First-principles data

ordered BaFeZnAs1.5P0.5 (space group P4mm, No. 99) by DFT (r2SCAN) => calculated density 5.92 g/cm³, E_compound − E_competing phases 19 meV atom⁻¹, E_coh per atom 3.61 eV per atom, density of states at the Fermi level 0.04 per eV per atom
beta-stannous selenide (space group Cmcm, No. 63) by AFQMC on cohesion (with the RPA's size correction) => AFQMC cohesive energy 3.49 eV per atom, correlation share of E_coh 59 % [experiment: SnSe (Pnma): cohesive energy 619 kJ/mol, or 3.21 eV per atom (heats of formation)]